Simulation summary

PBEsol+SOC predicts that F4 Li1 V1(1 0 0) (space group Cmmm) (film 9.6 angstroms in thickness) has an electronic density of states near the Fermi level (within about 0.2 eV) of 0.681 states/eV per atom, a highest spin moment of any atom of 2.069 μB and a maximum magnitude of the site-projected orbital moment of 0.068 μB.
AM05 predicts that Cu3 Ga3 Rh1(0001) (space group P6$_{3}$/m) (film 10.3 angstroms in thickness) (remark: doubtful) has an electronic density of states near the Fermi level (within about 0.2 eV) of 0.369 states/eV per atom.
LDA (VWN) predicts that a nanosheet of Al1 Mn1 Te4 (space group P2/m) (N = 2 layers) (remark: doubtful) has an electronic density of states near the Fermi level (within about 0.2 eV) of 0.466 states/eV per atom.
r2SCAN+SOC gives Ag1 Al1 La4 Zn2 (space group R$\bar{3}$m) an electronic density of states near the Fermi level (within about 0.2 eV) of 0.945 states/eV per atom.
hybrid DFT (HSE06) gives Co3 Ga2(1 1 0) (space group P4/mmm) (film 4.0 angstroms in thickness) (remark: doubtful: the cells may be in different spin or electronic states, so their differences needn't come from the stated change) an electronic density of states near the Fermi level (within about 0.2 eV) of 0.195 states/eV per atom, a spin polarization near the Fermi level of 16.39 % and a highest spin moment of any atom of 2.038 μB.
BLYP predicts that B1 Rh6 Ti2(1 1 1) (space group Fm$\bar{3}$m) (film 9.0 angstroms in thickness) has an electronic density of states near the Fermi level (within about 0.2 eV) of 1.004 states/eV per atom.
r2SCAN+SOC predicts that Sc2HfZn6 (space group P6/mmm) has an electronic density of states near the Fermi level (within about 0.2 eV) of 0.678 states/eV per atom.
HSEsol predicts that Cu6 Mn1 Pt2(0 0 1) (space group C2/m) (film 11.1 angstroms in thickness) (remark: not the ground state) has an electronic density of states near the Fermi level (within about 0.2 eV) of 0.220 states/eV per atom, a spin polarization near the Fermi level of -3.79 % and a highest spin moment of any atom of 4.247 μB.
DFT (r2SCAN) predicts that N4 Ta1 W3(11$\bar{2}$0) (space group P$\bar{6}$m2) (film 4.3 angstroms in thickness) has an electronic density of states near the Fermi level (within about 0.2 eV) of 0.561 states/eV per atom.
DFT (LDA) gives ordered MoSe$_{0.5}$Te$_{1.5}$ (space group Pm) an electronic density of states near the Fermi level (within about 0.2 eV) of 0.314 states/eV per atom.
DFT (LDA) predicts that a (001)-oriented film of In1 Ti3 (~10 Å thick ({10-10} of the parent hexagonal lattice), outermost In replaced by Al) has an electronic density of states near the Fermi level (within about 0.2 eV) of 1.187 states/eV per atom.
DFT (LDA) predicts that Co1 Rh2 Ru1(1 1 0) (space group P4/mmm) (film 7.5 angstroms in thickness) has an electronic density of states near the Fermi level (within about 0.2 eV) of 1.484 states/eV per atom, a spin polarization near the Fermi level of -22.78 % and a highest spin moment of any atom of 1.540 μB.